First-principles data

LDA run on Cd₆Te₄SSe (Cm) (remark: doubtful: it includes the strain energy of another functional's geometry) finished: mixing energy relative to Cd₆S₅Se and Cd₆Te₅Se in the Cm structure = 9.753 meV/atom